Simulation summary

- a perfect crystal of WC-type TaN, pulled normal to (0001) at 0 K with the lateral lattice held and no shear, in its smallest cell, which allows no slip, tension positive: r2SCAN normal stress (at 18% strain) 94.4 GPa, normal stress (at 21% strain) 101.9 GPa, normal stress (at 24% strain) 107.7 GPa, normal stress (at 27% strain) 111.9 GPa, normal stress (at 30% strain) 114.6 GPa, normal stress (at 33% strain) 115.2 GPa
- Σ5 (310)[001] symmetric tilt grain boundary of face-centred cubic copper, pulled along its normal at 0 K with the lateral lattice held, 40-site bicrystal 3.6 Å across at its narrowest with boundaries 12 Å apart, 520 eV cutoff, strain counted from the clean bicrystal's length, tension positive: PBEsol normal stress (at 16.5% strain) 18.5 GPa
- defect-free bcc W, pulled normal to (112) at 0 K with the lateral lattice held and no shear, in its smallest cell, which allows no slip, tension positive: PBEsol normal stress (at 33.75% strain) 52.3 GPa, normal stress (at 34.5% strain) 52.2 GPa, normal stress (at 36% strain) 52.1 GPa, normal stress (at 39% strain) 51.8 GPa, normal stress (at 42% strain) 51.1 GPa
- K substituting for Au at the Σ7 (321)[-111] symmetric tilt grain boundary in fcc Au, one K atom per 0.32 nm² of boundary, pulled along its normal at 0 K with the lateral lattice held, 44-site bicrystal 5.1 Å across at its narrowest with boundaries 12 Å apart, strain counted from the clean bicrystal's length, tension positive: r2SCAN (remark: a rearranged structure's, as it has already given way in part) normal stress (at 18% strain) 5.1 GPa, normal stress (at 21% strain) 6.7 GPa, normal stress (at 21.75% strain) 7.1 GPa
- Σ5 (310)[001] symmetric tilt grain boundary of face-centred cubic iridium, pulled along its normal at 0 K with the lateral lattice held, 44-site bicrystal 3.9 Å across at its narrowest with boundaries 14 Å apart, 450 eV cutoff, strain counted from the clean bicrystal's length, tension positive: RPBE (remark: not fully relaxed) normal stress (at 9.75% strain) 15.4 GPa, normal stress (at 10.5% strain) 14.7 GPa, normal stress (at 12% strain) 16.2 GPa, normal stress (at 15% strain) 17.5 GPa, normal stress (at 18% strain) 17.4 GPa
- NiAl Σ3 (112)[1-10] symmetric tilt grain boundary (CsCl-type structure), pulled along its normal at 0 K with the lateral lattice held, 44-site bicrystal 4.0 Å across at its narrowest with boundaries 13 Å apart, 450 eV cutoff, strain counted from the clean bicrystal's length, tension positive: RPBE normal stress (at 0% strain) -0.3 GPa, normal stress (at 3% strain) 6.2 GPa, normal stress (at 6% strain) 11.5 GPa, normal stress (at 9% strain) 15.7 GPa, normal stress (at 12% strain) 18.6 GPa, normal stress (at 15% strain) 20.3 GPa
- interstitial O at the Σ5 (310)[001] symmetric tilt grain boundary in bcc Mo, one O atom per 0.31 nm² of boundary, pulled along its normal at 0 K with the lateral lattice held, 52-site bicrystal 5.2 Å across at its narrowest with boundaries 13 Å apart, strain counted from the clean bicrystal's length, tension positive: r2SCAN (remark: a rearranged structure's, as it has already given way in part) normal stress (at 12% strain) 23.5 GPa, normal stress (at 13.5% strain) 25.1 GPa, normal stress (at 14.25% strain) 25.6 GPa, normal stress (at 15% strain) 20.5 GPa